Computed values

1. ordered CdTe₀.₂₅S₀.₇₅ [R3m]: r2SCAN+rVV10 magnetic moment 0.0 μB/atom
2. Mn3 Se6 Si2 [P-31c]: Boltzmann equation in r2SCAN (remark: without scattering by spins) ratio of the best direction's lattice thermal conductivity to the worst's at 300 K by the Boltzmann equation in r2SCAN 1.62, lattice thermal conductivity in its worst direction at 300 K by the Boltzmann equation in r2SCAN 1.20 W/(m K), mean lattice thermal conductivity at 300 K by the Boltzmann equation in r2SCAN 1.70 W/(m K)
3. wolframite-type MnMoO4 [P2/c]: r2SCAN+U+rVV10 bulk modulus 136 GPa
4. La4Ga2O9 [P21/c]: HSE06 hybrid DFT calculated band gap 5.3 eV
5. CuZn2InSe4 [I-42m]: HSE06 hybrid DFT calculated band gap 1.5 eV
6. Ag4 Cd1 In1 [F-43m]: r2SCAN meta-GGA density 9.27 g/cm³, energy above competing phases 108 meV/atom, cohesive energy 2.44 eV/atom, states at Fermi level 0.39 per eV per atom
7. Mg2ZnS3 [Cmc21], temperature: 300, grain: 20, mass of: Zn, mass: 24.3: Boltzmann equation in the hybrid HSE06, with Zn's mass set to 24.3 share of the lattice thermal conductivity that is tunnelling between modes at 300 K by the Boltzmann equation in HSE06, with one element's mass changed 1.02 %, share of the heat-carrying phonons' scattering that is by four-phonon collisions at 300 K by the Boltzmann equation in HSE06, with one element's mass changed 14.2 %, free path beyond which half of the heat is carried at 300 K by the Boltzmann equation in HSE06, with one element's mass changed 83.7 nm, lattice thermal conductivity along a at 300 K by the Boltzmann equation in HSE06, with one element's mass changed 26.83 W/(m K), lattice thermal conductivity along b at 300 K by the Boltzmann equation in HSE06, with one element's mass changed 28.82 W/(m K), lattice thermal conductivity along c at 300 K by the Boltzmann equation in HSE06, with one element's mass changed 28.84 W/(m K)
8. N1 O1 Zr3(11-1) slab [C2/m]: r2SCAN meta-GGA surface energy 2.0 J/m2
9. La2 Li3 Ni2 [Cmmm]: r2SCAN meta-GGA shear modulus 13 GPa, Young's modulus 33 GPa
10. Mg30CdCoO32 [P4/mmm]: Boltzmann equation in r2SCAN+U (remark: without scattering by spins) ratio of the best direction's lattice thermal conductivity to the worst's at 300 K by the Boltzmann equation in r2SCAN+U 1.02, lattice thermal conductivity in its worst direction at 300 K by the Boltzmann equation in r2SCAN+U 21.96 W/(m K), mean lattice thermal conductivity in r2SCAN+U at 300 K 22.1 W/(m K)
11. Ba1 Bi2 O6 [P-31m]: QSGW with the vertex band gap by QSGW with the vertex 3.92 eV, least direct gap by QSGW with the vertex 3.95 eV [measured: optical gap 2.6 eV (diffuse reflectance), optical gap 1.93 eV (diffuse reflectance)]
12. Ba4SrO5 [I4/m]: r2SCAN with the gap of HSE06, with independent particles film's extinction coefficient k at 193 nm 0.42, film's refractive index n at 193 nm 2.27